DD-RSH-CAM gives K on Ga's site in GaAl3P4 in P-43m (an ordered alloy) a nearest-neighbor K-P distance (charge state -2) of 2.80 angstrom and an off-centre displacement of the K atom at charge -2 of 0.36 angstrom.